First-principles data

Crystal, System, Theory, Remark, Result
O interstitial in amorphous In-Ga-Zn-O (In:Ga:Zn = 3:1:1), "site whose q = 0 relaxed structure is a peroxide, cation distances 2.08 Å (Ga) and 2.11 Å (In) for one O, 2.18, 2.24 and 2.43 Å (all In) for the other", HISS, "a learned potential made the glass; not checked against measurements, and a related check on crystals missed; one site in one model", (0/2-) defect level below the bottom of the conduction band 1.46 eV; (0/2-) defect level above the top of the valence band 1.77 eV
wurtzite AlN, "C substituting for Al, 1E20 defects/cm3 of charge -1, C relaxes away from the ideal site, phonon scattering by carriers not included", HSE06 (partly with r2SCAN force constants) + T-matrix and Boltzmann transport, the same calculation in r2SCAN missed its lab check on dopants that give free carriers; the defect's scattering is probably a little low, 300 K lattice thermal conductivity k⊥c 179 W/(m K); κL ∥ c at 300 K 171 W/(m K)
amorphous In-Ga-O with In:Ga = 1:1, "In atom (neighbours O at 2.03, 2.06, 2.15, 2.17 and 2.21 Å; nearest metal Ga at 3.17 Å), quenched sample no. 1, free of defects", LAK ΔSCF on r2SCAN geometries, not checked against measurements; a learned potential made the glass, In 3d BE shift vs. mean In BE of the defect-free film -0.13 eV
zinc blende Ge0.5Si0.5, "interstitial Li atom, ordered cell, defect charge +1, defect density 1e20 cm⁻³, scattering by free carriers not included", PBEsol (partly with r2SCAN force constants) + T-matrix and Boltzmann transport, "the same calculation in r2SCAN missed its lab check on dopants that give free carriers; the real, disordered material conducts heat much less well", phonon thermal conductivity kph at 300 K for a Casimir length of 20 nm 8.46 W/(m K); phonon thermal conductivity kph at 300 K for a Casimir length of 100 nm 20.8 W/(m K); phonon thermal conductivity kph at 300 K for a Casimir length of 1000 nm 48.1 W/(m K)
methylated amorphous SiO2 with 2.8 Si-CH3/nm² and 1.4 OH/nm² (model of SiOCH), "reaction O-H* + Ru(EtCp)2 → O-Ru(EtCp)* + EtCpH (Ru(EtCp)2 = bis(ethylcyclopentadienyl)ruthenium) at a full inhibitor layer of (dimethylamino)dimethyl(octyl)silane (bound by SiMe2(nOct)(NMe2) + H* → SiC10H23* + C2H7N; 0.7 per nm²), 1.45 nm² of surface per supercell", r2SCAN+rVV10, one patch of a glass that a learned potential made; the slab may have a lower form, QTAIM charge of the reacting O atom at the transition state -1.45 e; QTAIM charge of the reacting H atom at the transition state 0.42 e; QTAIM charge of the reacting Ru atom at the transition state 0.79 e; QTAIM charge of the reacting C atom at the transition state -0.19 e
"dissociative electron ionisation of an isolated CF2ClBr molecule into CF2Cl⁺, atomic bromine and 2 outgoing electrons", -, ωB97M-V//ωB97X-D3(BJ), -, thermodynamic threshold energy at 0 K 11.12 eV
non-polar orthorhombic (Pbcn) HfO2 with Y on 3.12% of the cation sites and F on 1.56% of the anion sites, "stress-free, one quasi-random Hf31YO63F cell", r2SCAN+rVV10, -, average volume per cation 36.60 Å^3
CHCCHCCCHCO* dissociation into CHCCHCCCH* and CO* on Ru(10-11), -, RPBE//rev-vdW-DF2, not checked against measurements, ΔE of reaction with adsorbates at infinite separation -0.38 eV